reaction Ru(C2H4)Cp(CO)2* → RuCp(CO)2* + C2H4* on Ru(10-15)
functional: rev-vdW-DF2
remark: this method puts whole depositions too far uphill
reaction energy at infinite separation of the adsorbed species: -0.79 eV

decomposition of adsorbed Mo(acac)2 to adsorbed Mo(CH3C(O)CHC(CH2)O)(acac) and adsorbed atomic hydrogen on Mo(321), acac: acetylacetonate
functional: r²SCAN+rVV10//rev-vdW-DF2
remark: this method puts whole depositions too far uphill
reaction energy at infinite separation of the adsorbed species: -0.94 eV